Calculated properties

[BEEF-vdW on rev-vdW-DF2 geometries] unmodified aluminum (111), ordered monolayer of the phosphonic acid C6H2F5O3P (R-PO(OH)2 → RPO3H* + ½ H2, R = pentafluorophenyl), coverage 3.63 molecules nm⁻², 2 per surface cell (remark: not checked against measurements; a thicker slab binds a little more weakly): reaction energy per molecule (from the uncoated surface and the gas, negative if favourable) = -2.57 eV
[BEEF-vdW on rev-vdW-DF2 geometries] bare tetragonal SrTiO3(001), TiO2-ended, ordered monolayer of the sulfonic acid C4H10O3S (R-SO3H → RSO3* + H*, R = butyl, H* on a surface anion), 4.95 molecules per nm², 3 per cell (remark: not checked against measurements): reaction energy per molecule (from the uncoated surface and the gas, negative if favourable) = -1.79 eV
[r2SCAN+rVV10 on rev-vdW-DF2 geometries] ZrO2(-111) (monoclinic, clean surface), ordered monolayer of the phosphonic acid C11H23O3P (R-PO(OH)2 → RPO3H* + H*, R = undec-10-enyl, H* on a surface anion), coverage 4.51 molecules nm⁻², 2 per surface cell (remark: not checked against measurements; a proton has passed between the heads, so the equation gives their average form): reaction energy per molecule (from the uncoated surface and the gas, negative if favourable) = -3.48 eV
[r2SCAN+rVV10 on rev-vdW-DF2 geometries] clean rutile TiO2 (110) surface, ordered monolayer of the amine C4H11N (R-NH2 → RNH2*, R = butyl), coverage 3.49 molecules nm⁻², 2 per surface cell (remark: not checked against measurements; sensitive to the slab's thickness): reaction energy per molecule (from the uncoated surface and the gas, negative if favourable) = -1.62 eV
[optB88-vdW on rev-vdW-DF2 geometries] bare Ag(111), ordered monolayer of the thiol C6HF5S (R-SH → RS* + ½ H2, R = pentafluorophenyl), 3.47 molecules per nm², 2 per cell (remark: not checked against measurements; without the metal adatoms that real thiolates bind): reaction energy per molecule (from the uncoated surface and the gas, negative if favourable) = -1.22 eV
[BEEF-vdW on rev-vdW-DF2 geometries] bare β-Ga2O3(010), ordered monolayer of the amine C8H19N (R-NH2 → RNH2*, R = octyl), 1.46 molecules per nm², 1 per cell (remark: not checked against measurements; the uncoated surface has a lower, rebuilt form): reaction energy per molecule (from the uncoated surface and the gas, negative if favourable) = -2.19 eV
[optB88-vdW on rev-vdW-DF2 geometries] unmodified nickel (111), ordered monolayer of the alcohol C8H18O (R-OH → RO* + ½ H2, R = octyl), coverage 5.5 molecules nm⁻², 2 per surface cell (remark: not checked against measurements): reaction energy per molecule (from the uncoated surface and the gas, negative if favourable) = -1.35 eV
[r2SCAN+rVV10 on rev-vdW-DF2 geometries] unmodified tantalum (110), ordered monolayer of the alcohol C8H18O (R-OH → RO* + ½ H2, R = octyl), coverage 5.21 molecules nm⁻², 2 per surface cell (remark: not checked against measurements): reaction energy per molecule (from the uncoated surface and the gas, negative if favourable) = -2.85 eV, work function of the uncoated surface = 5.00 eV
[BEEF-vdW on rev-vdW-DF2 geometries] clean rutile SnO2 (110) surface, ordered monolayer of the carboxylic acid C13H23F3O2 (R-COOH → RCOO* + H*, R = 12,12,12-trifluorododecyl, H* on a surface anion), coverage 2.33 molecules nm⁻², 1 per surface cell (remark: not checked against measurements; sensitive to the slab's thickness): reaction energy per molecule (from the uncoated surface and the gas, negative if favourable) = -3.07 eV
[BEEF-vdW on rev-vdW-DF2 geometries] unfunctionalized RuO2(110), ordered monolayer of C6H6O (R-OH → RO* + H*, R = phenyl, H* on a surface anion), coverage 3.4 molecules nm⁻², 2 per surface cell (remark: not checked against measurements; r2SCAN+rVV10's magnetism here may be an artefact; without spin, though the layer may be magnetic): reaction energy per molecule (from the uncoated surface and the gas, negative if favourable) = -1.49 eV